Computed values

1. wurtzite GaN, B_Ga–Ga_i complex, charge 0, spin 1/2, about Cs symmetry, nucleus: N with 1 B at 1.32 Å and 2 Ga at 1.88 Å, with the most spin: PBEsol on HSE06 geometries isotropic ¹⁴N hyperfine coupling a 9.36 MHz, axial ¹⁴N hyperfine coupling b (A∥ = a + 2b) 15.1 MHz, net spin on the atom (in its Voronoi cell) 0.285 electrons
2. Si–Si bond oxidation by H2O2 in the presence of HF in water (Si(SiH3)3-SiH3 cluster model of Si), 3 additional explicit water molecules, 1 M preassociated etchant, stepwise oxidation: LC-ωPBE-D3(BJ)/SMD//B3LYP-D4 (remark: this method missed its lab check) Gibbs energy of the product complex relative to the separated reactants (25 °C) -437.5 kJ/mol
3. gaseous OsOF4, name: tetrafluorooxoosmium: binary-encounter-Bethe (BEB) theory on G0W0 levels//ωB97X-D3(BJ) (remark: not checked against measurements) total electron-impact ionization cross section at 100 eV 10.5 Å², total electron-impact ionization cross section at 200 eV 9.66 Å², total electron-impact ionization cross section at 500 eV 6.39 Å², total electron-impact ionization cross section at 1000 eV 4.07 Å²
4. O vacancy in the interfacial region between Al2O3 and the As-terminated GaAs(001) substrate, 2.2 Å into amorphous Al2O3 from interface 1, the upper As-terminated GaAs(001) face against Al2O3, site bonded to 4 Al: TASK (remark: one site in one model; a nearby site is lower; a lower state of another sort isn't counted; includes a wider rearrangement of the stack; not converged with the cell's size; a lower structure may be missing; the same calculation in HSE06 missed its lab check) effective correlation energy U (charge +1) -0.26 eV
5. amorphous In-Ga-Zn-O (In:Ga:Zn = 3:1:1), In atom (bonded to 6 O; to 5 O without the defect; 3.14 Å from the defect) at an O vacancy (charge +2; the missing O was bonded to 4 In; nearest metals In at 2.2 Å, In at 2.6 Å, In at 2.7 Å, In at 3.1 Å and In at 3.6 Å): HSE06 on r2SCAN geometries (remark: such values missed their lab check, which had only other elements; a learned potential made the glass) quadrupole coupling C_Q of ¹¹⁵In -307 MHz
6. Si52N56H16 model of Si-rich a-SiN:H with 13% hydrogen content, reaction Si-H + H2 → Si-H + H2 of one molecule with one Si-H bond, one typical 1.48 Å Si–H bond, bonded neighbours: 1 H and 3 N for the target Si, 1 Si for the outgoing H: r2SCAN+rVV10 (remark: barely checked against measurements; the glass is a bond-switching model; other bonds change too; probably about 0.2 eV too low, to judge by coupled cluster on molecules) transition-state energy (relative to the free gas and the empty glass) 2.42 eV, activation barrier (from the molecule's lowest state beside the bond) 2.52 eV
7. amorphous In-Ga-Zn-O (In:Ga:Zn = 1:3:6), O atom (neighbours Ga at 1.83 Å (which has 4 O), Ga at 1.83 Å (4 O), Zn at 1.95 Å (4 O)), no defects, quench #5, broadening = 1 eV, energy calibrated to expt. ZnO peak: r2SCAN with a full core hole (remark: not checked against measurements; a learned potential made the glass) peak cross-section of the O K-edge absorption (1st of 2 peaks) 1.41 Mb, peak cross-section of the O K-edge absorption (2nd of 2 peaks) 0.39 Mb
8. Mo3Si (space group Pm-3n), point defect Re_Mo: optB86b-vdW on r2SCAN geometries (remark: not checked against measurements) solution energy (against bulk Re and bulk Mo) 0.47 eV
9. TiSi (space group Pnma), Re diffusion via vacancies, Ti-site substitution plus Ti vacancy, b < c < a cell convention: DFT-r2SCAN (remark: not checked against measurements) solute-vacancy binding energy (positive if they attract) 0.47 eV
10. aqueous conversion of [TiCl(OH)2(H2O)3] (octahedral, doublet) to [TiCl(OH)2(H2O)2] (trigonal bipyramidal, doublet), balancing H2O in the liquid state: ωB97M-V/SMD//B3LYP-D4 with no outer waters (remark: not checked against measurements) standard Gibbs energy change at 25 °C 0.5 kJ/mol
11. gaseous pyrazole: G0W0@ωB97X-D3(BJ)//ωB97X-D3(BJ) binding energy of occupied level 1 (counted from the highest, with levels of like energy grouped) 9.5 eV, binding energy of occupied level 2 (counted from the highest, with levels of like energy grouped) 9.8 eV, binding energy of occupied level 3 (counted from the highest, with levels of like energy grouped) 11.0 eV, binding energy of occupied level 4 (counted from the highest, with levels of like energy grouped) 14.1 eV, binding energy of occupied level 5 (counted from the highest, with levels of like energy grouped) 14.9 eV, binding energy of occupied level 6 (counted from the highest, with levels of like energy grouped) 15.0 eV
12. wurtzite ZnO (space group P63mc), point defect Mo_Zn, charge +2, spin 1, about C3v symmetry, nucleus: Zn with 4 O at 1.92 to 2.13 Å, 3.05 Å from the atom with the most spin, mean of 3 alike: DFT-HSE06 quadrupole coupling eQVzz/h of ⁶⁷Zn 33.5 MHz, field-gradient asymmetry η 0.18, net spin on the atom (in its Voronoi cell) 0.007 electrons, net s spin on the atom (in its PAW sphere) 0.004 electrons, net p spin on the atom (in its PAW sphere) 0.001 electrons, net d spin on the atom (in its PAW sphere) 0.002 electrons
13. rutile (TiO2), point defect Ru_Ti, charge +2, spin 1, about C2 symmetry, nucleus: Ti with 6 O at 1.83 to 2.12 Å, 3.04 Å from the atom with the most spin, mean of 2 alike: DD-PBE0 on HSE06 geometries (remark: not checked against measurements) quadrupole coupling eQVzz/h of ⁴⁷Ti -15.9 MHz
14. excess Ni atom in non-crystalline Y2Si2O7, Fermi level at the middle of the band gap: HSE06 on r2SCAN geometries (remark: not checked against measurements; a learned potential made the glass) most stable charge state 2 e
15. a-SiO2 slab carrying 1.4 free OH per nm² of surface, etch step (*O)3Si(OH) + H2O(g) → (*O)2Si(OH)2 + *OH (H2O breaking the Si-O back bond), Si site with initial Si-O bond lengths of 1.62, 1.63, 1.65 and 1.66 Å, cleavage of the 1.66 Å bond, 1.45 nm² surface cell: transition-state theory on rev-vdW-DF2//r2SCAN+rVV10 (remark: r2SCAN+rVV10 missed its lab check on barriers; one patch of a glass that a learned potential made; one site of one small amorphous model; the surface is metastable, as it has a lower form) log10 of the rate of crossing the barrier in s⁻¹ (from the gas at 1 Torr, per free site, 250 °C) 2.1, log10 of the rate of crossing the barrier in s⁻¹ (from the gas at 1 Torr, per free site, 600 °C) 2.1, log10 of the rate constant of crossing the barrier in s⁻¹ (from the adsorbed state, 25 °C) 1.9, log10 of the rate constant of crossing the barrier in s⁻¹ (from the adsorbed state, 250 °C) 6.2, log10 of the rate constant of crossing the barrier in s⁻¹ (from the adsorbed state, 600 °C) 8.5
16. gas-phase ion-pair formation e⁻ + Si(NMe2)2(OH) → Si(NMe2)(OH)⁺ + NMe2⁻ + e⁻: CCSD(T)//ωB97X-D3(BJ) (remark: not checked against measurements) thermochemical threshold energy at 0 K 9.65 eV